DFT results

When tetragonal Al2Au2Sr (space group P4/nmm) is calculated with r2SCAN meta-GGA, the energy of formation is -0.70 eV per atom.